Computed values

* CsK2Pt2RbTe4 (C2, No. 5): SOGGA11 bulk elastic modulus 15 GPa
* Ca6FNSiSn (F-43m, No. 216): PET-MAD-S 1.6 (machine-learned potential) bulk elastic modulus 50 GPa
* Ag8Sn (I4/mmm, No. 139): PBEsol bulk elastic modulus 111 GPa
* AgCu2SSe3Ta (Cm, No. 8): r2SCAN bulk elastic modulus 33 GPa
* Al6CuRu7 (P4/mmm, No. 123): PET-OMat-S (machine-learned potential) bulk elastic modulus 196 GPa
* Al2AsGaIn3N5 (Cm, No. 8): PET-OMat-S (machine-learned potential) bulk elastic modulus 113 GPa
* ordered ScSe0.5S0.5 (P6_3/mmc, No. 194): PBEsol bulk elastic modulus 102 GPa
* Cd2Hg2SSe3 (Amm2, No. 38): PBEsol bulk elastic modulus 54 GPa
* CuNi2Sn (Pmmm, No. 47): MACE-MPA-0 (machine-learned potential) bulk elastic modulus 144 GPa
* CsMoO6Te (P312, No. 149): PET-OMat-S (machine-learned potential) bulk elastic modulus 47 GPa
* Ga5PdSc3 (P-62m, No. 189): PBEsol bulk elastic modulus 107 GPa
* Cr3Pt5 (Cmmm): PBEsol (remark: doubtful) bulk elastic modulus 241 GPa
* MoS8Ta2Zr (Pmm2, No. 25): rVV10 bulk elastic modulus 51 GPa
* InMgPd6 (Cmmm, No. 65): r2SCAN bulk elastic modulus 153 GPa
* CoRu3Sn6Zr6 (P-6, No. 174): PET-OMat-S (machine-learned potential) bulk elastic modulus 116 GPa
* La3NiPt2Sn3 (P-62m, No. 189): PBEsol bulk elastic modulus 100 GPa